Q: What does DFT-HSE06 give for ordered AlP0.75As0.25 [R-3m, #166]?
A: The DOS within ~0.2 eV of E_F is 0.193 states/eV per atom.

Q: What does TM give for YCo2BSi [I4mm, #107]?
A: The DOS within ~0.2 eV of E_F is 0.406 states/eV per atom.

Q: What does DFT-HSE06 give for ordered In0.5Ga0.5Bi [P3m1, #156]?
A: The DOS within ~0.2 eV of E_F is 0.043 states/eV per atom.

Task: estimate the DFT-r2SCAN result for intermetallic Pd5Sn [C2/m, #12] (-3% biaxial strain in the (010) plane).
Answer: DOS within ~0.2 eV of E_F 0.528 states/eV per atom, energy difference ΔE with respect to the unstrained lattice 17.24 meV per atom and ⟨σ_∥⟩ (tension positive) -6.576 GPa

Task: estimate the DFT (LDA) result for NbNi4Ga [C2/m] (+1% biaxial strain in the (010) plane).
Answer: DOS within ~0.2 eV of E_F 0.724 states/eV per atom

Task: estimate the HSE03 result for intermetallic ZrPtPdZn [F-43m, #216].
Answer: DOS within ~0.2 eV of E_F 0.499 states/eV per atom and ⟨v_F⟩ 5.950 10⁵ m/s

Task: estimate the r2SCAN+D3(BJ)-ATM result for intermetallic Ta5V [P4/mmm, #123] (+3% uniaxial strain along [110], other dimensions held).
Answer: DOS within ~0.2 eV of E_F 1.426 states/eV per atom, energy difference ΔE with respect to the unstrained lattice 12.34 meV per atom and axial stress under uniaxial loading (tensile positive) 7.503 GPa

Q: What does optB86b-vdW give for La2Rh4NiPdB2 [I4/mmm, #139] (+3% uniaxial strain along [001], other dimensions held)?
A: The DOS within ~0.2 eV of E_F is 0.234 states/eV per atom.